Computed values

α-cristobalite SiO2(101) at a hydroxyl coverage of 4.9 nm⁻² (one OH per silanol Si), reaction O-H* + Si2H6 → O-SiH2(SiH3)* + H2 (first ligand exchange), periodic cell with a 1.63 nm² cross section by r2SCAN+rVV10 => final length of the Si-O bond formed in the reaction 1.65 angstrom
H/Si(100)-(2×1) with H-Si-Si-H dimers, etch step (*Si)2(*SiH)SiBr + H2O(g) → (*Si)2SiBr(OH) + *SiH2 (H2O breaking the Si-Si dimer bond), periodic slab with a lateral area of 1.18 nm² by r2SCAN+rVV10 => final-state length of the newly formed Si–O bond 1.65 angstrom, final-state length of the newly formed Si–H bond 1.48 angstrom